Simulation summary

- IGZO (InGaZnO₄) [P2/m], point defect N_O, Ga and Zn ordered in rows, charge -1, on the O site with 2 Ga at 1.90 Å and 2 Zn at 1.99 to 2.34 Å, atom: Zn with 1 N at 1.93 Å and 4 O at 2.00 to 2.48 Å, 1.9 Å from the defect: HSE06 ΔSCF on r²SCAN geometries (remark: such values missed their lab check, which had only other elements) Zn 2p binding energy shift with respect to the pristine bulk -0.81 eV
- gas-phase oxidative addition of SiH₄ to Co(CH₂CHCH₂)(CO)₂ to form CoH(CH₂CHCH₂)(SiH₃)(CO)₂: transition-state theory with Eckart tunneling on ωB97M-V//ωB97X-D3(BJ) (remark: this method missed its lab check on rates; part of the path wasn't followed, so the barrier may be higher; overstated, as the saddle lies below the reactants; may be far slower at low pressure) log10(k∞/k_coll) at 100 °C -3.7, log10(k∞/k_coll) at 200 °C -3.9, log10(k∞/k_coll) at 300 °C -4.0, log10(k∞/k_coll) at 400 °C -4.0
- amorphous SiO₂ with a methylated surface, used as a model of SiOCH, having 2.8 Si-CH₃ and 1.4 OH per square nanometer, HfCl4 adsorbed on a full inhibitor layer of acetic acid (bound by AcOH + OH* → C2H3O2* + H2O; 0.7 per nm²), supercell area of 1.45 nm²: transition-state theory on optB88-vdW//r²SCAN+rVV10 (remark: not checked against measurements; one patch of a glass that a learned potential made; the slab may have a lower form; with estimated vibrations) Arrhenius E_des for intact molecular desorption at 250 °C 1.09 eV, log10 of the molecular desorption rate constant in s⁻¹ at 150 °C 4.1, log10 of the molecular desorption rate constant in s⁻¹ at 250 °C 6.6, log10 of the molecular desorption rate constant in s⁻¹ at 350 °C 8.3
- β-silicon nitride, V_Si–Oᵢ pair, charge +3, spin 1/2, about C1 symmetry, nucleus: N with 1 N at 1.35 Å and 2 Si at 1.79 to 1.89 Å, 1.35 Å from the atom with the most spin: HSE spin-up minus spin-down p occupation in the atom's PAW sphere 0.152 electrons
- Cu(111) (clean) vs. a-SiO₂ (4.1 OH nm⁻²), initial uptake of (cyclopentadienyl)tris(dimethylamido)hafnium after the inhibitor 1,3-dimethylimidazol-2-ylidene (100 Pa; a full layer wherever it stays), under 10 Pa of precursor: transition-state theory on r²SCAN+rVV10 (no better than guessing on published processes) (remark: this method missed its lab check on sticking probabilities; first steps on ideal surfaces, not a film's selectivity; one patch of a glass that a learned potential made; the slab has a lower form; this approach missed its lab check on selectivity; uptake on Cu(111) is rough; uptake on SiO2 may be too high) log10 of the uptake rate ratio of Cu(111) to SiO₂ at 150 °C -17.5, log10 of the uptake rate ratio of Cu(111) to SiO₂ at 250 °C -15.4, log10 of the uptake rate ratio of Cu(111) to SiO₂ at 350 °C -13.9
- otherwise H-covered Si(001) with a (2×1) reconstruction, reaction SiH3Cl(g) → SiH3* + Cl* (dissociative adsorption) at the two atoms of one dimer (bare Ge and bare Ge), surface supercell of 2.36 nm²: HSE06-D3(BJ)//r²SCAN+rVV10 (remark: not checked against measurements) reactant adsorption energy (negative if bound) -0.52 eV, overall reaction energy, from the separated reactants to the product -1.86 eV
- single Pt adatom on 0.25 ML O/Pt(111): transition-state theory on r²SCAN+rVV10 (remark: not checked against measurements; the adatom is metastable, as it's lower once it enters or rearranges the surface; the program warned about an electronic state; the added element's arrangement is assumed; the prefactor is assumed, and may be tenfold off) per-path rate constant for hopping in the lowest-barrier direction at 25 °C 3.1 s⁻¹, per-path rate constant for hopping in the lowest-barrier direction at 100 °C 1100 s⁻¹, per-path rate constant for hopping in the lowest-barrier direction at 250 °C 1.1e+06 s⁻¹, per-path rate constant for hopping in the lowest-barrier direction at 400 °C 5e+07 s⁻¹
- gaseous MgCp2(C2H4): PBE0-D3(BJ) permanent dipole moment 0.11 D, ε_HOMO -6.36 eV, computed ε_LUMO − ε_HOMO 6.08 eV, zero-point vibrational correction 576.1 kJ/mol, standard absolute molar entropy, 298 K 505 J/(mol K), harmonic IR peak position of the most intense band 800 1/cm